Compound & Symmetry & Method & Theoretical lowest direct bandgap [eV] \\
\hline
monoclinic C6Cl4O2 & P2_1/c & LDA & 1.501 \\